Calculated properties

Crystal & Space group & System & Theory & Mean atomic volume [A^3/atom] \\
\hline
Au2Zn4GeSi & P-6m2 & - & hybrid DFT (HSE06) & 17.3 \\
AlCaSi & #74 & - & hybrid DFT (HSE06) & 19.4 \\
HfMoN2 & P312 & - & r²SCAN-L & 11.0 \\
Co$_2$NbSi$_2$ & #139 & +2.4% (100) biaxial strain & SevenNet-l3i5 (machine-learned potential) & 12.8 \\